Compound  Space group  System  Functional  Result
NbVO5  P2_1/m  (001) facet  r2SCAN+rVV10  E_vac − E_VBM 8.98 eV
Co2MoN3  Imm2  -  r2SCAN  average volume per atom 11.0 Å^3/atom
RaAc11Sb4Te8  P4/mmm  -  r2SCAN+rVV10  total magnetic moment per atom 0.00 μ_B/atom
Zr(TeO3)2  P2_1  -  DD-r2SCANH with spin-orbit coupling  DD-r2SCANH minimum direct gap minus fundamental gap 0.02 eV